* Bi<sub>6</sub>NbO<sub>12</sub> [R-3, rhombohedral]: r2SCAN, intrinsic part, bands filled at 300 K spin Hall conductivity in r2SCAN with the spin along its own flow 33 ħ/e S/cm, spin Hall conductivity in r2SCAN 23 ħ/e S/cm
* C5N4 [R3c]: r2SCAN meta-GGA shear modulus 4 GPa, Young's modulus 7 GPa
* FeGeO3 clinopyroxene [C2/c]: Meep, on r2SCAN+U with the gap of HSE06 wire-grid extinction ratio at 193 nm 14.2 dB, wire-grid transmittance at 193 nm 46 %
* NiCu<sub>2</sub>Zn [P4/mmm, tetragonal]: r2SCAN, with independent particles film's extinction coefficient k at 248 nm 1.95, film's refractive index n at 248 nm 1.77
* Ba<sub>3</sub>Sc<sub>4</sub>O<sub>9</sub> [R-3, rhombohedral], start: r²SCAN, carriers: holes: G₀W₀@r2SCAN, with spin-orbit coupling where it matters, at 300 K density-of-states mass of the holes by G0W0 1.92 mₑ
* Co2HfAl [Fm-3m]: r2SCAN meta-GGA formation energy -0.6 eV per atom
* Sr3CdO4 [Pm-3m]: r2SCANh (remark: without LO-TO splitting) highest zone-center phonon frequency 348 cm⁻¹
* HfZr<sub>2</sub>Co<sub>9</sub> (10-17) surface [R-3m, rhombohedral]: r2SCAN meta-GGA surface energy 2.4 J/m²
* FeB2 [Pnma]: strained cells' levels (r2SCAN, without spin-orbit coupling) holes' deformation potential 0.8 eV
* Ga<sub>2</sub>TeS<sub>2</sub> [I4<sub>1</sub>md, tetragonal]: r2SCANh, of the electrons alone, at long wavelengths birefringence 0.076, refractive index 2.366
* SrO<sub>2</sub> (001) surface [I4/mmm, tetragonal]: r2SCAN+rVV10 surface energy 0.5 J/m²
* Tb<sub>2</sub>CuAl [P4/mmm, tetragonal]: r2SCAN meta-GGA volume 22 Å³ per atom
* PbY<sub>2</sub>Si<sub>2</sub>Se<sub>8</sub> [Cc, monoclinic]: r2SCAN+rVV10 shear modulus 16 GPa, Young's modulus 42 GPa
* V<sub>12</sub>O<sub>29</sub> [C2/m, monoclinic]: r2SCAN meta-GGA formation energy -2.5 eV per atom
* CeCr<sub>2</sub>Si<sub>2</sub>C (102) surface [P4/mmm, tetragonal]: r2SCAN meta-GGA work function 3.8 eV
* ZrFe<sub>3</sub>Ge<sub>2</sub> [P2<sub>1</sub>/m, monoclinic]: r2SCAN meta-GGA net magnetic moment 1.3 μB per atom
* Ni<sub>7</sub>PtSi<sub>8</sub> (011) surface [P-1, triclinic], non-spin-polarized: r2SCAN meta-GGA surface energy 1.8 J/m²
* In<sub>2</sub>Bi [P6<sub>3</sub>/mmc, hexagonal]: G₀W₀@r2SCAN narrowing of the bands at the Fermi level by G0W0 from r2SCAN 2 %, occupied bandwidth by G0W0 from r2SCAN 7.27 eV, quasiparticle weight Z at the Fermi level by G0W0 from r2SCAN 0.763
* ScHf<sub>3</sub> (201) surface [Cmcm, orthorhombic]: r2SCAN meta-GGA surface energy 2.1 J/m²
* ZrTi<sub>2</sub>N<sub>4</sub> [Cmcm, orthorhombic]: Boltzmann equation in r2SCAN (remark: without scattering by electrons; metallic, and in good metals electrons carry most of the heat; the lattice part leaves out scattering by electrons, so may be too high) ratio of the best direction's lattice thermal conductivity to the worst's at 300 K by the Boltzmann equation in r2SCAN 2.44, lattice thermal conductivity in r2SCAN at 300 K in the worst direction 5.51 W/(m K), mean lattice thermal conductivity at 300 K by the Boltzmann equation in r2SCAN 8.26 W/(m K)
* In<sub>2</sub>SbAs [I-42d, tetragonal]: Boltzmann equation in r2SCAN+rVV10 share of the lattice thermal conductivity that is tunnelling between modes at 300 K by the Boltzmann equation in r2SCAN 1.22 %, mean width of the phonons, as a share of their frequency, at 300 K by the Boltzmann equation in r2SCAN 1.24 %
* beta-InSe [P6<sub>3</sub>/mmc, hexagonal]: r2SCAN meta-GGA electronic permittivity by r2SCAN 7.34 [observed: electronic permittivity = 6.7 (β, in the basal plane, 298 K, Lorentz oscillator reflectance fit)]
* MgCdO2 [R-3m]: HSE06 with spin-orbit coupling where it matters, at 300 K density-of-states mass of the holes in HSE06 9.53 mₑ, density-of-states mass of the electrons in HSE06 0.26 mₑ
* Bi<sub>2</sub>GeO<sub>5</sub> [Pnma, orthorhombic]: r2SCAN+rVV10 net magnetic moment 0.0 μB per atom
* LiSc<sub>2</sub>O<sub>3</sub> [Cmmm, orthorhombic]: r2SCAN meta-GGA shear modulus 119 GPa, Young's modulus 291 GPa
* ScHf<sub>4</sub>N<sub>5</sub> (10-17) surface [R-3m, rhombohedral]: r2SCAN meta-GGA work function 2.6 eV
* Mg<sub>2</sub>CdBi<sub>2</sub> [P3m1, trigonal]: r2SCAN+rVV10 volume 28 Å³ per atom
* Sr<sub>2</sub>BiVO<sub>6</sub> [Cmc2<sub>1</sub>, orthorhombic]: r2SCAN+U calculated least direct gap 3.38 eV
* MgHgCd<sub>2</sub>Te<sub>4</sub> [I-42m, tetragonal]: HSE06 hybrid DFT calculated band gap 1.6 eV
* Li<sub>2</sub>Cu<sub>2</sub>MgSi<sub>4</sub>O<sub>12</sub> [P-1, triclinic]: r2SCAN+U volume 10 Å³ per atom
* Nd<sub>3</sub>CuO [Cmcm, orthorhombic]: r2SCAN meta-GGA formation energy -1.3 eV per atom
* SrZn<sub>2</sub>Ge<sub>2</sub> (114) surface [I4/mmm, tetragonal]: r2SCAN meta-GGA surface energy 0.7 J/m²